InIBr in C2, No. 5 was studied in r2SCAN+rVV10, where its field gradient Vzz (I) equals 56.4 ×10²¹ V/m², its field gradient's asymmetry (I) equals 0.42, its quadrupole coupling size (I) equals 938 MHz, its highest NQR line (I) equals 272 MHz, its field gradient Vzz (Br) equals 32.5 ×10²¹ V/m² and its field gradient's asymmetry (Br) equals 0.46. RbTlS in Pnma, No. 62 was studied in r2SCAN+rVV10, where its field gradient Vzz (S) equals -2.10 ×10²¹ V/m², its field gradient's asymmetry (S) equals 0.57, its quadrupole coupling size (S) equals 3.52 MHz and its highest NQR line (S) equals 1.86 MHz. La$_{2}$PdCu in P2$_{1}$/m, No. 11 was studied in r²SCAN, where its field gradient Vzz (Pd) equals 6.78 ×10²¹ V/m², its field gradient's asymmetry (Pd) equals 0.86, its quadrupole coupling size (Pd) equals 108 MHz, its highest NQR line (Pd) equals 29.3 MHz, its field gradient Vzz (Cu) equals 3.63 ×10²¹ V/m² and its field gradient's asymmetry (Cu) equals 0.54. PuCl$_{6}$ in R$\bar{3}$, No. 148 was studied in r2SCAN+rVV10, where its field gradient Vzz (Cl) equals 9.23 ×10²¹ V/m², its field gradient's asymmetry (Cl) equals 0.39, its quadrupole coupling size (Cl) equals 18.2 MHz and its highest NQR line (Cl) equals 9.34 MHz. Within r²SCAN, La$_{2}$TiRh$_{4}$As$_{3}$ in P$\bar{4}$m2, No. 115 is found to have a field gradient Vzz (La) of 3.33 ×10²¹ V/m², a field gradient's asymmetry (La) of 0.50, a quadrupole coupling size (La) of 16.6 MHz, a highest NQR line (La) of 3.46 MHz, a field gradient Vzz (Ti) of 1.78 ×10²¹ V/m² and a field gradient's asymmetry (Ti) of 0.00. Ba6SbP2I3 in C2/m was studied in r2SCAN+rVV10, where its field gradient Vzz (Sb) equals 4.76 ×10²¹ V/m², its field gradient's asymmetry (Sb) equals 0.04, its quadrupole coupling size (Sb) equals 62.5 MHz, its highest NQR line (Sb) equals 18.7 MHz, its field gradient Vzz (P) equals 1.20 ×10²¹ V/m² and its field gradient's asymmetry (P) equals 0.03. Ba$_{2}$MgRh in R3m, No. 160 was studied in r2SCAN+rVV10, where its field gradient Vzz (Mg) equals 2.12 ×10²¹ V/m², its field gradient's asymmetry (Mg) equals 0.00, its quadrupole coupling size (Mg) equals 10.2 MHz, its highest NQR line (Mg) equals 3.06 MHz, its field gradient Vzz (Rh) equals 3.67 ×10²¹ V/m² and its field gradient's asymmetry (Rh) equals 0.00. Bi$_{2}$ZnMnO$_{6}$ in P4mm, No. 99 was studied in r2SCAN+U, where its field gradient Vzz (Bi) equals -20.0 ×10²¹ V/m², its field gradient's asymmetry (Bi) equals 0.70, its quadrupole coupling size (Bi) equals 204 MHz, its highest NQR line (Bi) equals 32.6 MHz, its field gradient Vzz (Zn) equals -5.05 ×10²¹ V/m² and its field gradient's asymmetry (Zn) equals 0.00. BaSrNb2O6 in P4/mmm was studied in r²SCAN, where its field gradient Vzz (Ba) equals 0.61 ×10²¹ V/m², its field gradient's asymmetry (Ba) equals 0.00, its quadrupole coupling size (Ba) equals 3.50 MHz, its highest NQR line (Ba) equals 1.75 MHz, its field gradient Vzz (Sr) equals -0.30 ×10²¹ V/m² and its field gradient's asymmetry (Sr) equals 0.00. Nd$_{2}$AuP$_{2}$O in C2/m, No. 12 was studied in r²SCAN, where its field gradient Vzz (O) equals 0.46 ×10²¹ V/m², its field gradient's asymmetry (O) equals 0.46, its quadrupole coupling size (O) equals 0.283 MHz and its highest NQR line (O) equals 0.082 MHz. Within r²SCAN, KLiMgS$_{2}$ in C2/m, No. 12 is found to have a field gradient Vzz (K) of -2.18 ×10²¹ V/m², a field gradient's asymmetry (K) of 0.12, a quadrupole coupling size (K) of 3.17 MHz, a highest NQR line (K) of 1.59 MHz, a field gradient Vzz (Li) of 0.026 ×10²¹ V/m² and a field gradient's asymmetry (Li) of 0.04. Within r²SCAN, SmMnSbO in P4/nmm, No. 129 is found to have a field gradient Vzz (Mn) of 1.37 ×10²¹ V/m², a field gradient's asymmetry (Mn) of 0.00, a quadrupole coupling size (Mn) of 10.9 MHz, a highest NQR line (Mn) of 3.27 MHz, a field gradient Vzz (Sb) of -3.49 ×10²¹ V/m² and a field gradient's asymmetry (Sb) of 0.00. Within r2SCAN+rVV10, AgIn$_{5}$Te$_{8}$ in F$\bar{4}$3m, No. 216 is found to have a field gradient Vzz (Ag) of 0.00 ×10²¹ V/m². BiSbO$_{3}$ in C2/c, No. 15 was studied in r²SCAN, where its field gradient Vzz (Sb) equals -43.3 ×10²¹ V/m², its field gradient's asymmetry (Sb) equals 0.44, its quadrupole coupling size (Sb) equals 569 MHz and its highest NQR line (Sb) equals 165 MHz. aluminogermanate sodalite Li$_{4}$Al$_{3}$Ge$_{3}$O$_{12}$I was studied in r²SCAN, where its field gradient Vzz (Li) equals 0.102 ×10²¹ V/m², its field gradient's asymmetry (Li) equals 0.00, its quadrupole coupling size (Li) equals 0.099 MHz, its highest NQR line (Li) equals 0.049 MHz, its field gradient Vzz (Al) equals 0.177 ×10²¹ V/m² and its field gradient's asymmetry (Al) equals 0.00. PbGd$_{2}$I$_{2}$ in P$\bar{3}$m1, No. 164 was studied in r2SCAN+rVV10, where its field gradient Vzz (Pb) equals -0.47 ×10²¹ V/m², its field gradient's asymmetry (Pb) equals 0.00, its field gradient Vzz (Gd) equals 0.62 ×10²¹ V/m², its field gradient's asymmetry (Gd) equals 0.00, its quadrupole coupling size (Gd) equals 19.2 MHz and its highest NQR line (Gd) equals 9.58 MHz. K$_{4}$LaCe$_{3}$S$_{8}$ in R$\bar{3}$m, No. 166 was studied in r2SCAN+rVV10, where its field gradient Vzz (La) equals 6.04 ×10²¹ V/m², its field gradient's asymmetry (La) equals 0.00, its quadrupole coupling size (La) equals 30.1 MHz and its highest NQR line (La) equals 6.45 MHz. Within r2SCAN+U+rVV10, MnH2Cl4 in C2/m, no. 12 is found to have a field gradient Vzz (Mn) of 3.62 ×10²¹ V/m², a field gradient's asymmetry (Mn) of 0.37, a quadrupole coupling size (Mn) of 28.9 MHz, a highest NQR line (Mn) of 8.45 MHz, a field gradient Vzz (H) of 1.81 ×10²¹ V/m² and a field gradient's asymmetry (H) of 0.03. Within r2SCAN+rVV10, PbY$_{2}$Br$_{2}$ in R$\bar{3}$m, No. 166 is found to have a field gradient Vzz (Pb) of -1.54 ×10²¹ V/m², a field gradient's asymmetry (Pb) of 0.00, a field gradient Vzz (Y) of 1.75 ×10²¹ V/m², a field gradient's asymmetry (Y) of 0.00, a field gradient Vzz (Br) of -4.82 ×10²¹ V/m² and a field gradient's asymmetry (Br) of 0.00. Within r²SCAN, CoZnGe in P4$_{2}$/mmc, No. 131 is found to have a field gradient Vzz (Co) of -0.99 ×10²¹ V/m², a field gradient's asymmetry (Co) of 0.00, a quadrupole coupling size (Co) of 10.0 MHz, a highest NQR line (Co) of 2.14 MHz, a field gradient Vzz (Zn) of 10.0 ×10²¹ V/m² and a field gradient's asymmetry (Zn) of 0.74. La$_{4}$AgTe$_{2}$Se in P2/m, No. 10 was studied in r2SCAN+rVV10, where its field gradient Vzz (Ag) equals -7.77 ×10²¹ V/m², its field gradient's asymmetry (Ag) equals 0.42, its field gradient Vzz (Se) equals -1.05 ×10²¹ V/m² and its field gradient's asymmetry (Se) equals 0.78. Ca$_{3}$Al$_{2}$Ge$_{3}$ in Cmcm, No. 63 was studied in r²SCAN, where its field gradient Vzz (Al) equals -0.78 ×10²¹ V/m², its field gradient's asymmetry (Al) equals 0.82, its quadrupole coupling size (Al) equals 2.78 MHz and its highest NQR line (Al) equals 0.757 MHz. IrZnSn in P4/nmm, No. 129 was studied in r²SCAN, where its field gradient Vzz (Zn) equals -2.96 ×10²¹ V/m², its field gradient's asymmetry (Zn) equals 0.00, its quadrupole coupling size (Zn) equals 8.74 MHz, its highest NQR line (Zn) equals 2.62 MHz, its field gradient Vzz (Sn) equals -18.6 ×10²¹ V/m² and its field gradient's asymmetry (Sn) equals 0.00. Ge$_{4}$Te$_{3}$Se in R3m, No. 160 was studied in r2SCAN+rVV10, where its field gradient Vzz (Te) equals 3.04 ×10²¹ V/m², its field gradient's asymmetry (Te) equals 0.81, its field gradient Vzz (Se) equals -8.20 ×10²¹ V/m² and its field gradient's asymmetry (Se) equals 0.00.